Computed values

compound; space group; system; experimental value; method; theoretical E_g [eV]
ordered Sn0.125Si0.375Ge0.5; I-42m; -; -; DFT (PBE); 0.49
(0001) InScO3 surface; R-3; 9.6 Å film; -; DFT-LDA; 2.82
(110) chalcopyrite copper indium diselenide surface; I-42d; 6.2 Å film; bulk CuInSe2 (chalcopyrite, I-42d): band gap 1.02 eV (300 K); DFT (PBE); 0.83
MgSn3O4; Cm; -; -; PBE+D3(BJ); 1.18
LiMgAs; F-43m; (110) surface, 6.6 Å film; -; HSE06@PBE; 1.88
NiAl5; C2/m; (100) surface, 6.7 Å film; -; DFT-LDA; 0.00
hcp Re; P63/mmc; (11-20) surface, 5.5 Å film; bulk Re (P63/mmc): band gap 0 eV (a metal, no gap); DFT (PBE); 0.00
CdPb4STe4; R3m; -; -; HSE06 hybrid DFT; 1.03
ordered Al0.5Ga0.5As; P3m1; -; -; DFT (PBEsol); 0.71
(110) chalcopyrite copper gallium sulfide surface; I-42d; 5.6 Å film; bulk CuGaS2 (chalcopyrite, I-42d): band gap 2.4 eV (direct); r2SCAN meta-GGA; 1.22
PtNiCu2; C2/m; (010) surface, 5.3 Å film; -; optB88-vdW; 0.00
(11-20) ordered Cd0.5Zn0.5Te surface; P3m1; 6.8 Å film; -; WC; 2.07